Computed values

Crystal, Symmetry, System, Method, Remark, Result
CH3C(CH2)NC(CH3)NCCH3 adsorbed on Ni-terminated δ-Ni2Si(100) (axes b < a < c), -, -, RPBE//rev-vdW-DF2, the same calculation in rev-vdW-DF2 missed its lab check, "reaction energy to form it from the gases CH4, NH3 and H2 9.45 eV"
the reaction CH3N(C)CHCH2* → CH3N(C)CHCH* + H* on Al/Co-terminated CoAl(110), -, -, harmonic transition-state theory on RPBE//rev-vdW-DF2, the program warned about an electronic state, "log10(kf/s⁻¹) at 200 °C 4.2; log10(kf/s⁻¹) at 300 °C 5.7; log10(kf/s⁻¹) at 400 °C 6.7; log10 of the reverse rate constant in s⁻¹ at 300 °C, per site at unit coverages 0.0"
gaseous InMe2(OiPr)⁻, -, "doublet, anion of: isopropoxodimethylindium", ωB97X-D3(BJ), -, Hirshfeld spin on the isopropoxo ligand 0.07
S segregated to the coincidence interface between Cu(001) and TiN(001), -, "one solute atom per 0.83 nm², with TiN strained 1.5% and 1.5% to fit a 13:9 surface-cell match at 33.7° rotation", r²SCAN, "not checked against measurements; an idealized interface, with no sites tried inside the TiN", free-surface segregation energy of a solute from a substitutional site in bulk Cu to the Cu fracture surface (negative if bound) -3.52 eV
reaction MoCp(CO)(NO)* → MoCp(CO)* + NO* on Mo(111), -, -, harmonic transition-state theory on optB88-vdW//rev-vdW-DF2, the same calculation in rev-vdW-DF2 missed its lab check on barriers; the saddle has no imaginary mode on a rigid slab, "log10(kf/s⁻¹) at 200 °C 9.4; log10(kf/s⁻¹) at 300 °C 9.9; log10(kf/s⁻¹) at 400 °C 10.2; log10 of the reverse rate constant in s⁻¹ at 300 °C, per site at unit coverages 9.5"
(NH2 + H)/Si(100)-(2×1) with one pair on every dimer and all pairs oriented alike along the row, -, "band of the wag of NH2 bonded to Si (mixed with the Si-N stretch of NH2 bonded to Si; 4 modes per cell), in-plane cell area of 1.2 nm²", r2SCAN+rVV10, -, lowest harmonic frequency in the band 528 1/cm; position of the band's highest-lying mode in the harmonic approximation 548 1/cm
"amorphous mixed oxide of indium, gallium and zinc in the atomic proportions 10:1:1", -, "O atom (bonded to 4 In; 2.97 Å from the defect) at interstitial H (charge +1; as a hydroxyl; nearest metals In at 2.7 Å, In at 2.7 Å, In at 2.8 Å, In at 2.8 Å and In at 2.9 Å)", r²SCAN, "not checked against measurements; a learned potential made the glass; without the cell's charged background, about 0.2 eV higher per unit of positive charge; with the core hole its sign may differ", "O 1s BE shift (initial state only) vs. mean O BE of the defect-free film 0.57 eV; O 1s BE shift (initial state only, same atom, defective minus pristine) 0.12 eV"
aluminum nitride AlN, P63mc, "30° Shockley partial dislocation on the basal plane, Burgers vector 1/3⟨1-100⟩, line along ⟨11-20⟩, glide plane (0001), core structure: shuffle set, without the glide set's core column, dipole array with cores 14 Å apart", r²SCAN, not checked against measurements, smallest Al-N bond distance at the N core of the dislocation 1.82 angstrom; longest Al–N bond length in the N dislocation core 1.94 angstrom